First-principles data

r2SCAN+rVV10 predicts that LiBiS2 (Fd-3m) has a ρ of 5.47 g/cc, a decomposition energy (negative if stable) of -9 meV/atom and an atomization energy per atom of 3.43 eV atom⁻¹.

hybrid DFT (HSE06) predicts that Hf2N2Se (P-3m1) has a magnetization M of 0.00 Bohr magnetons per atom.

hybrid DFT (HSE06) predicts that SnSrRb2O4 (I-4) has an enthalpy of formation of -1.84 eV atom⁻¹.

DFT (r2SCAN) predicts that TlAgMgHgS4 (I-4) has a ρ of 5.53 g/cc, a decomposition energy (negative if stable) of 29 meV/atom and an atomization energy per atom of 2.93 eV atom⁻¹.